DFT results

At the hybrid DFT (HSE06) level, InNa3Te2 (Pn-3m, No. 224) shows a calculated E_g of 0.00 eV. According to DFT (r2SCAN), FeNiP (P-62m, No. 189) has a calculated E_g of 0.00 eV. At the DFT (r2SCAN) level, Cd2GaN4Ta (I-42m, No. 121) shows a calculated E_g of 1.36 eV. According to hybrid DFT (HSE06), AgNa3O2 (Ibam, No. 72) has a calculated E_g of 2.27 eV. According to hybrid DFT (HSE06), HfO6V2 (C2/m, No. 12) has a calculated E_g of 2.77 eV. According to DD-RSH-CAM with spin-orbit coupling, alacranite (As8S9) has a calculated E_g of 2.81 eV. According to G0W0 with spin-orbit coupling, BiF5In2O2 (Pnma, No. 62) has a calculated E_g of 3.98 eV. At the hybrid DFT (HSE06) level, CsF18K5Mg6 (Cmcm, No. 63) shows a calculated E_g of 8.47 eV. At the hybrid DFT (HSE06) level, KNbO2 (P63/mmc) shows a calculated E_g of 1.84 eV. According to hybrid DFT (HSE06), BaLa2Se5Zn (P2_1/c, No. 14) has a calculated E_g of 2.75 eV. At the DFT (r2SCAN) level, Ca12O25Te4 (P1, No. 1) shows a calculated E_g of 3.41 eV. According to hybrid DFT (HSE06), HgTe4Zn3 (I-42m, No. 121) has a calculated E_g of 1.63 eV. According to hybrid DFT (HSE06), Al2BeO6Si (P2_1/c, No. 14) has a calculated E_g of 6.99 eV. At the r²SCANh level, Cu6Cd5ZnAl6S18 (Cm) (no spin) shows a calculated E_g of 1.91 eV. At the hybrid DFT (HSE06) level, Pb8Tb18MgI18 (P-3m1) (remark: 4f levels left out) shows a calculated E_g of 0.00 eV. According to hybrid DFT (HSE06), BaO12Rb2Si2Te2 (R-3, No. 148) has a calculated E_g of 5.13 eV. At the hybrid DFT (HSE06) level, hafnium oxide (R-3, No. 148) shows a calculated E_g of 6.14 eV. In experiments on HfO2 (phase not stated), the band gap is 5.8 eV. At the r²SCAN+rVV10 level, C2N2Sc5 (R-3m, No. 166) (NM calculation) shows a calculated E_g of 0.00 eV. According to hybrid DFT (HSE06), O5Pm4Se (P-3m1, No. 164) (remark: 4f levels left out) has a calculated E_g of 3.22 eV. At the evGW0 level, Tl4WO5 (I4) shows a calculated E_g of 2.92 eV. At the hybrid DFT (HSE06) level, Cd7CuGdSe8Te8Zn7 (Cm, No. 8) shows a calculated E_g of 1.65 eV. At the hybrid DFT (HSE06) level, GeS4Si (I-4, No. 82) shows a calculated E_g of 3.58 eV. At the hybrid DFT (HSE06) level, BiCsMgO6Te (P312, No. 149) shows a calculated E_g of 4.04 eV. At the B3LYP level, BiAu17Al18S36 (Amm2) shows a calculated E_g of 0.67 eV.